First-principles data

We ran DFT (PBEsol) on CsSrAlI₆ [P312, No. 149] and found that its relative permittivity εr (electronic contribution, averaged over directions) is 3.327, its n_avg (long-wavelength limit, mean over directions) is 1.824 and its birefringence Δn (ne − no) is -0.129.

We ran RPA@r²SCAN on BiGaSO6 [P312] and found that its ΔHf is -1.31 eV atom⁻¹.